Calculated properties

Calculations on Zr(C2H3O2)(OH)(H2O)6²⁺ (aq) (dodecahedral, singlet, ligand bound by 1 carboxyl O; ligand, in any protonation state: acetate) with B3LYP-D4/C-PCM with 12 explicit outer waters yield a mean bond length from Zr to the ligand's carboxyl O of 2.180 Å, a mean bond length from Zr to hydroxide of 2.068 Å, a mean bond length from Zr to water of 2.275 Å, a number of hydrogen bonds donated to the outer waters of 11 and a number of hydrogen bonds accepted from the outer waters of 3. Calculations on [Zr(C3H2O4)(OH)2(H2O)4]⁰(aq) (dodecahedral, singlet, ligand bound by 2 carboxyl O; ligand, in any protonation state: malonate) with B3LYP-D4/C-PCM with 12 explicit outer waters yield a mean bond length from Zr to the ligand's carboxyl O of 2.205 Å, a mean bond length from Zr to hydroxide of 2.091 Å, a mean bond length from Zr to water of 2.338 Å, a number of hydrogen bonds donated to the outer waters of 7 and a number of hydrogen bonds accepted from the outer waters of 6.